DFT results

HfZrTi2N4 (I-4m2) was studied in r²SCAN, where its C33 equals 562.1 GPa, its C44 equals 145.4 GPa, its VRH Poisson's ratio equals 0.241, its polycrystalline P-wave velocity equals 7.882 km s⁻¹, its isotropic aggregate V_S equals 4.606 km s⁻¹ and its Θ_D (elastic) equals 688.8 K. Within PBEsol, Zn2HgSeTe2 (I-4m2) is found to have a C33 of 67.44 GPa, a C44 of 28.15 GPa, a VRH Poisson's ratio of 0.323, a polycrystalline P-wave velocity of 3.460 km s⁻¹, an isotropic aggregate V_S of 1.771 km s⁻¹ and a Θ_D (elastic) of 194.4 K.